Simulation summary

orthorhombic CuTiB [Cmcm] (-1.5% biaxial strain in the (001) plane) was studied in r2SCAN, where its d_max from B to its first coordination shell equals 1.761 Å and its lattice strain Δd/d0 of the (001) planes equals 0.878 %.